Simulation summary

Formula; Space group; System; Theory; Remark; Result
Pb₂CoWO₆ (lead cobalt tungstate); C2/m, No. 12; vanadium on the tungsten site, 1 out of 4; EV93; not the ground state; "total spin magnetic moment of the cell 13 Bohr magnetons; highest spin magnetic moment among all atomic sites 2.743 Bohr magnetons"
IrPtSi; F4̄3m, No. 216; (110) slab, film thickness 11.9 Å; r²SCAN+D3(BJ)-ATM; -; electronic density of states near the Fermi level (within about 0.2 eV) 0.393 states/eV per atom
SrSn₂Te₃; C2/m, No. 12; (010) slab, film thickness 20.5 Å; LDA; -; electron affinity χ 4.9 eV
Ta2Mo2Se7Te; Pm; -; r²SCAN+D3(BJ); -; "length of lattice vector a 5.908 Å; b lattice parameter 3.407 Å; lattice parameter c 13.07 Å"
GeS₂ (germanium disulfide); Fdd2, No. 43; (100) slab, film thickness 9.2 Å; HSE06; -; electron affinity χ 3.7 eV
NiAgBi₂; P3̄m1, No. 164; (112̄0) slab, film thickness 12.9 Å; r2SCAN; -; "average nearest-neighbor distance ⟨dNN⟩ 2.691 Å; vertical distance between the film's topmost and bottommost nuclei 10.86 Å; separation of the closest pair of atoms 2.584 Å"
Ti₅TaIr₂; P4̄m2, No. 115; neutral vacancy on the titanium sublattice (site 1 of 2), periodic cell with 32 atoms; r²SCAN+SOC; -; electronic density of states near the Fermi level (within about 0.4 eV) 1.098 states/eV per atom
YAuIn; P31m, No. 157; neutral vacancy on the gold sublattice (next to 6 In and 3 Y), periodic cell with 27 atoms; sX-LDA; -; electronic density of states near the Fermi level (within about 0.4 eV) 0.454 states/eV per atom
La5Si3O; P63/mcm; -; LDA; -; electronic density of states near the Fermi level (within about 0.4 eV) 0.684 states/eV per atom
Cd₂Hg₂ZnS₅; I4̄m2, No. 119; -; r²SCAN+SOC; -; average electron effective mass 0.11 m₀
Y₃IrPdAgIn₃; P3, No. 143; magnesium on the indium site, 1 out of 9; HSE06; -; electronic density of states near the Fermi level (within about 0.4 eV) 0.429 states/eV per atom
Zr₂NiAu₃Al₂; P3m1, No. 156; neutral vacancy on the zirconium sublattice (next to 6 Al, 7 Au and 1 Ni), periodic cell with 32 atoms; PBEsol; -; electronic density of states near the Fermi level (within about 0.4 eV) 0.473 states/eV per atom
Ge₅Si₅C₂; P1, No. 1; neutral vacancy on the germanium sublattice (site 4 of 5), periodic cell with 24 atoms; vdW-DF; -; electronic density of states near the Fermi level (within about 0.4 eV) 0.200 states/eV per atom
TiTe2; P63mc; sheet, 1 layer; HSE12s+SOC; -; electronic density of states near the Fermi level (within about 0.2 eV) 0.306 states/eV per atom
MoRuRhCo; Pm, No. 6; neutral vacancy on the molybdenum sublattice (site 2 of 2), 32-site supercell, all Δμ = 0 relative to the elemental phases; r2SCAN; doubtful: the cells may be in different spin or electronic states, so their differences needn't come from the stated change; ΔEf 1.9 eV
CaW₂B₆; Immm, No. 71; neutral interstitial nitrogen, 27-site supercell, all Δμ = 0 relative to the elemental phases; r²SCAN+rVV10; doubtful: it includes the strain energy of another functional's geometry; ΔEf 1.1 eV
Ba₆NO₃F₂; C2/m, No. 12; neutral vacancy on the barium sublattice (site 2 of 2), periodic cell with 36 atoms; SG4; -; electronic density of states near the Fermi level (within about 0.4 eV) 0.141 states/eV per atom
Sc₃Cu₄Sn₂; P31m, No. 157; neutral vacancy on the copper sublattice (6-fold site), periodic cell with 27 atoms; r²SCAN+SOC; -; electronic density of states near the Fermi level (within about 0.4 eV) 0.581 states/eV per atom
Mg3MoN4; C2/m; (001) surface, 12.1 Å film; r²SCAN+D3(BJ); -; surface energy σ 1.4 J m⁻²
Ru2NiCu; P4/mmm; (110) surface, 7.2 Å film; r2SCAN; -; work function Φ 4.9 eV
Cu₂GeS₃ (copper germanium sulfide); Imm2, No. 44; (010) slab, film thickness 22.1 Å; HSE06; -; electron affinity χ 4.6 eV
Nb₃Au₂; I4/mmm, No. 139; lanthanum on the niobium site (next to 5 Au and 9 Nb), 1 out of 15; PET-MAD-S 1.6 (machine-learned potential); -; energy of substitution 0.8 eV
TaWN; P4/nmm, No. 129; (100) slab, film thickness 4.6 Å; HSE06; -; calculated bandgap 0.0 eV
WCr₅; C2/m, No. 12; (100) slab, film thickness 8.6 Å; r²SCAN+rVV10; -; work function Φ 4.4 eV